{"formula": "amorphous Al₂O₃/amorphous InGaZn₄O₇ heterostructure", "case": "added Mg atom (bonded to 5 O at 1.95 to 2.17 Å; 2.3 Å into the amorphous InGaZn4O7 from the interface) at Mg on Zn's site with added H (charge +1; 2.2 Å into the amorphous InGaZn4O7 from the interface) in a stack", "xc": "hybrid DFT (HSE06)", "remark": "one small model of the interface", "intrinsic-atomic-orbital (IAO) charge of Mg (ground state) [e]": 1.62}